Simulation summary

Calculations on lithium indium telluride (LiInTe2) in I-42d with HSE06+D3 yield a volume per atom of 30.8 Å³ per atom. With r2SCAN, we obtain for Sc5In2Bi2 in Cmce a volume per atom of 24.9 Å³ per atom.